First-principles data

When AgF6Mo (P-1) is calculated with r2SCAN+U (remark: the magnetic order is undecided), the magnetization M is 0.12 Bohr magnetons per atom.
We ran r2SCAN+U on Cl6CuFe (R3) and found that its calculated direct band gap is 0.98 eV.
When CoMnP2 (Pmn21) is calculated with DFT-PBE, the average volume per atom is 11.4 Å³/atom.
When C14Cs2O4 (P-1) is calculated with DFT-HSE06, the calculated direct band gap is 0.17 eV.
When CuErGe (P63mc) is calculated with DFT-r2SCAN, the density is 9.24 g/cm^3, the E_compound − E_competing phases is -59 meV atom⁻¹ and the density of states at the Fermi level is 0.12 per eV per atom.
We ran r2SCAN+rVV10 on CuBeAs (F-43m) and found that its average volume per atom is 14.1 Å³/atom.
We ran r2SCAN+rVV10 on GeHgRb2Te4 (I-42m) and found that its magnetization M is 0.00 Bohr magnetons per atom.
When Au2Cu2GdMg4 (I4/mmm) is calculated with DFT-r2SCAN, the calculated band gap Eg is 0.00 eV.
When F6LuNp (Pmn21) is calculated with DFT-r2SCAN, the density is 8.39 g/cm^3, the E_compound − E_competing phases is 33 meV atom⁻¹ and the cohesive energy is 6.02 eV atom⁻¹.
When CuPZr (Pnma) is calculated with DFT-r2SCAN, the magnetization M is 0.00 Bohr magnetons per atom.
When AcSbTe (Pnma) is calculated with r2SCAN+rVV10, the E_form is -1.50 eV atom⁻¹.
We ran r2SCAN+U on Mn3VO6 (P-3m1) (remark: the magnetic order is undecided) and found that its magnetization M is 0.42 Bohr magnetons per atom.